We ran r2SCAN+rVV10 on adsorbed TiBr₄ on clean RuAl(110) (coverage 1.00 per nm², reacted: split into TiBr3 (on Al and Ru) and Br (on Ru), 1 Br-Ti bond opened) (remark: this method missed its lab check; other products may be lower) and found that its reactive adsorption energy from the gas (negative if exothermic) is -4.02 eV.

When an O atom (bonded to 2 Ga and 1 Zn; 3.51 Å from the defect) at interstitial H (charge -1; as a hydroxyl; nearest metals Ga at 2.4 Å, Zn at 2.5 Å, Ga at 2.5 Å, Zn at 2.7 Å and Zn at 2.8 Å) in amorphous InGaZnO4 (cooled at 3 K/ps) is calculated with LAK on r2SCAN geometries (remark: such values missed their lab check; a learned potential made the glass; it may ionize in a larger cell; metals trap two of the electrons, and in HSE06 such forms are almost never as stable as charge +1; includes a lasting rearrangement of the glass), the quadrupole coupling C_Q of ¹⁷O is 4.70 MHz.

We ran r2SCAN+rVV10 on rearranged F-containing amorphous HfO₂ after adsorption of 6.7 HF/nm² (cell area 1.20 nm²) (remark: a rebuilt layer, which a real surface needn't reach; one patch of a glass that a learned potential made) and found that its mean Bader charge before the modification (lifted surface O bonded to 2 H of the added atoms) is -1.34 e, its mean Bader charge after the modification (lifted surface O bonded to 2 H of the added atoms) is -1.25 e, its mean length of the intact back bonds to Hf before the modification (lifted surface O bonded to 2 H of the added atoms) is 2.205 Å and its mean length of the intact back bonds to Hf after the modification (lifted surface O bonded to 2 H of the added atoms) is 2.274 Å.

We ran transition-state theory on HSE06-D3(BJ)//r2SCAN+rVV10 on (cyclopentadienyl)trimethoxohafnium adsorbed on a full inhibitor layer of acetic acid (bound by AcOH + OH* → C2H3O2* + H2O; 3.4 per nm²) on a-SiO₂ with an OH site density of 4.1 sites/nm² (10 Pa gas pressure, 1.45 nm² cell) (remark: not checked against measurements; one patch of a glass that a learned potential made; the slab has a lower form; with estimated vibrations) and found that its log10 of the equilibrium fractional coverage by the intact molecule, ignoring reactions (250 °C) is -12.5.

When an O atom (bonded to 2 In and 2 Zn; 2.68 Å from the defect) at interstitial H (charge -1; as H on metal; nearest metals Zn at 1.7 Å, In at 1.8 Å, Zn at 3.0 Å, In at 3.2 Å and In at 3.3 Å) in a-In-Zn-O (cation ratio In:Zn = 2:1) is calculated with DFT (r2SCAN) (remark: not checked against measurements; a learned potential made the glass; usually not the lowest form at this charge; without the cell's charged background, about 0.2 eV higher per unit of positive charge; with the core hole its sign may differ), the initial-state O 1s binding-energy shift (relative to its element's mean in the defect-free film) is -0.12 eV and the initial-state O 1s binding-energy shift (relative to the same atom without the defect) is 0.06 eV.

We ran harmonic transition-state theory on RPBE//rev-vdW-DF2 on MoO₂F₂_ads + Si(CH₃)₃_ads → MoO₂F_ads + SiF(CH₃)₃_ads over Mo(110) (remark: only an estimate, as no saddle converged; further bonds break past the saddle) and found that its log10 of the backward rate constant in s⁻¹ (300 °C, per site at unit coverages) is -5.4.

When tricarbonyl(trimethylenemethane)ruthenium adsorbed on a full inhibitor layer of (dimethylamino)trimethylsilane (bound by SiMe3(NMe2) + H* → SiC3H9* + C2H7N; 2.7 per nm²), less one molecule per cell, on amorphous WO₃ with 4.1 × 10¹⁴ OH/cm² (model of W native oxide) (10 Pa gas pressure, 1.46 nm² cell) is calculated with transition-state theory on rev-vdW-DF2//r2SCAN+rVV10 (remark: not checked against measurements; one patch of a glass that a learned potential made; with estimated vibrations), the log10 of the equilibrium fractional coverage by the intact molecule, ignoring reactions (250 °C) is -8.3.

When the reaction Si-H* + SiH4 → Si-SiH3* + H2 (ligand exchange on a hydrogen-ended surface) on Si(100)-(2×1), with one H on each dimer atom (1.18 nm² cell) is calculated with r2SCAN+rVV10 (remark: not checked against measurements), the adsorption energy before reaction (negative if bound) is -0.20 eV, the reaction energy (from the separated reactants to the separated products) is -0.17 eV, the reaction energy (from the separated reactants to the adsorbed products, before desorption) is -0.19 eV and the desorption energy of the gaseous product is 0.02 eV.

When an N atom (in C2H6N; bonded to 2 C, and to 2 Ru of the surface) of the adsorbed product of the step Hf(NMe2)4 → Hf(NMe2)3* + NMe2* on Ru(0001) with a quarter monolayer of atomic oxygen adsorbed at hcp hollows in a (2×2) arrangement (coverage 0.99 × 10¹⁴ cm⁻²) is calculated with r2SCAN on r2SCAN+rVV10 geometries (remark: the product may have lower forms), the Bader charge of N (ground state) is -1.05 e, the Bader charge of N (with the core hole, counting its charge) is -1.11 e and the adsorbate's gain of Bader electrons with the core hole (which overstates the charge transfer) is 0.74.

We ran PBEsol + Boltzmann transport with a constant mean free path on K₃Au₅Tl [Imma] (geometry optimized at the r²SCAN level, axis convention a < c < b) (remark: the same calculation in r2SCAN missed its lab check) and found that its apparent carrier density from the size of the mean Hall coefficient at 295 K is 0.421 ×10²² cm⁻³ and its Hall mobility at 295 K per nm of mean free path is 3.68 cm²/(V s).

When CH₃Br_ads → CH₃_ads + Br_ads on silicon-terminated TiSi₂(111) with the C54 structure is calculated with RPBE//rev-vdW-DF2, the energy of the transition state relative to the gas-phase reactant is 0.95 eV.

We ran scalar-relativistic MP2 on the isolated neutral Sc–Ga diatomic system (lowest electronic state found, unrestricted calculation) (remark: unlike r2SCAN's) and found that its net number of unpaired spins (0.45 Å apart) is 0.00 and its net number of unpaired spins (1.8 Å apart) is 0.00.

We ran DFT (PBEsol) on substitutional In on the Sc site in L12 scandium trialuminide (remark: not checked against measurements) and found that its change in formation energy at a hydrostatic volume change of -1.5% is 84 meV, its change in formation energy at a hydrostatic volume change of +1.5% is -83 meV, its change in formation energy at -2% biaxial strain in the (001) plane is 161 meV, its change in formation energy at +2% biaxial strain in the (001) plane is -181 meV, its change in formation energy at -1% strain under uniaxial stress along [100] is 34 meV and its change in formation energy at +1% strain under uniaxial stress along [100] is -37 meV.

We ran r2SCAN+rVV10 on the reaction Al-O + CH3OH → Al-OCH3 + H-O of one molecule with one Al-O bond in amorphous Al2O3 (at one 2.08 Å bond picked for a low transition state, with the attacked Al bonded to 5 O, and the leaving O to 3 Al at angles of 88° and 125° to the bond, at the transition state) (remark: a learned potential made the glass; other bonds change too; the attacked bond doesn't fully break; a higher saddle may lie on the way) and found that its distance from the attacked Al to the leaving O is 2.55 Å, its distance from the attacked Al to the molecule's O is 2.02 Å, its distance from the molecule's O to the transferred H is 1.22 Å and its distance from the leaving O to the transferred H is 1.19 Å.

When a Ga atom (bonded to 4 O; 2.72 Å from the defect) at interstitial H (charge -1; as a hydroxyl; nearest metals Ga at 2.5 Å, Ga at 2.5 Å, Ga at 2.7 Å, Ga at 3.0 Å and Ga at 3.1 Å) in amorphous In-Ga oxide (In:Ga = 1:5) is calculated with DFT (r2SCAN) (remark: such values missed their lab check; a learned potential made the glass; metals trap two of the electrons, and in HSE06 such forms are almost never as stable as charge +1; includes a lasting rearrangement of the glass), the quadrupole coupling C_Q of ⁷¹Ga is 20.4 MHz and the field-gradient asymmetry η is 0.47.

When substitutional La on the Hf site in hafnium zirconate [Pc] (polar orthorhombic phase, Hf and Zr in alternate (001) planes, charge 0, spin 1/2, about C1 symmetry, nucleus: Zr with 7 O at 2.05 to 2.23 Å, 3.18 Å from the atom with the most spin) is calculated with r2SCAN on HSE06 geometries (remark: a lower, rearranged state exists; the defect's images may have set the spin's place; the isotropic part is numerically unsure by about 3 MHz; the isotropic part lacks core polarization; in a test radical the isotropic part was over 25% off the all-electron value), the isotropic ⁹¹Zr hyperfine coupling a is 4.78 MHz.

When the reaction Ge2H6(g) → GeH3* + GeH3* (dissociative adsorption; GeH3 goes to the Ge atom and GeH3 to the Si atom) at neighbouring atoms of two dimers in one row (bare Si and bare Ge) on otherwise H-covered Si(001) with a (2×1) reconstruction (surface supercell of 2.36 nm²) is calculated with r2SCAN+rVV10, the zero-point correction to the activation barrier (from the adsorbed state) is -0.01 eV, the zero-point correction to the transition-state energy (relative to the separated reactants) is 0.00 eV, the zero-point correction to the adsorption energy before reaction is 0.01 eV and the zero-point correction to the reaction energy (from the separated reactants to the product) is 0.04 eV.

We ran r2SCAN+rVV10 on the reaction Si-O + NH3 → Si-NH2 + H-O of one molecule with one Si-O bond in borophosphosilicate glass (Si₂₈B₆P₄O₇₅, B:P:Si = 3:2:14) (in the product state after cleavage of one typical Si–O bond (length 1.61 Å, Si–O–Si angle 139°, Si center bound to 4 O, departing O to 2 Si)) (remark: the glass is a bond-switching model; other bonds change too) and found that its Bader charge of the attacked Si is 3.23 e, its Bader charge of the leaving O is -1.45 e, its Bader charge of the molecule's N is -1.63 e and its Bader charge of the transferred H is 0.66 e.

We ran optB88-vdW//rev-vdW-DF2 on cyclo[C(CH₃)(SiI₃)CHCHCHCH]* decomposition to adsorbed methylcyclopentadienyl and SiI₃* over Si-terminated PtSi(011) (indexed with b < a < c) (remark: the same calculation in rev-vdW-DF2 missed its lab check) and found that its activation barrier from the adsorbed reactant is 0.97 eV and its energy of the transition state relative to the gas-phase reactant is -0.93 eV.

When inward diffusion of C at the Rh(111) surface (1.8 C atoms/nm², from its most stable site up to 2.15 Å deep to that 2.15 to 4.3 Å deep) is calculated with rev-vdW-DF2, the overall barrier (without zero-point energy) is 2.60 eV, the zero-point correction to the barrier is 0.01 eV and the rate prefactor (300 °C) is 6e+12 s⁻¹.

We ran DFT (r2SCAN) on N at the Cu(111)/α-quartz SiO₂(0001) coincidence interface with O-terminated SiO₂ (energetically preferred interstitial site, solute coverage of one atom per 0.66 nm², surface unit cells matched 4:1, relative rotation 0°, 2.8% and 2.8% strain on SiO₂) (remark: not checked against measurements; an idealized interface, with no sites tried inside the SiO2) and found that its segregation energy from an interstitial site in bulk Cu (negative if bound) is -0.46 eV.

When substitutional C on the Sn site in rutile tin(IV) oxide [P4₂/mnm] is calculated with DFT (r2SCAN), the Bader charge of the C atom (defect charge +1) is 2.35 e and the Bader charge of the C atom (defect charge 0) is 2.35 e.

When the reaction HNO(g) + e⁻ → NO(g) + H⁻(g) is calculated with CCSD(T)//ωB97X-D3(BJ) (remark: not checked against measurements), the thermochemical threshold energy at 0 K is 1.28 eV.

When the reaction N-H* + HfCl4 → N-HfCl3* + HCl at a full inhibitor layer of methanesulfonic acid (bound by MeSO3H + NH2* → CH3SO3* + NH3; 3.4 per nm²) on amorphous Si₃N₄ with surface densities of 4.3 NH₂ and 4.3 NH per nm² (supercell area of 1.16 nm²) is calculated with r2SCAN+rVV10 (remark: one patch of a glass that a learned potential made; the slab has a lower form), the Bader charge of the reacting H atom at the transition state is 0.41 e, the Bader charge of the reacting Hf atom at the transition state is 2.57 e and the Bader charge of the reacting Cl atom at the transition state is -0.55 e.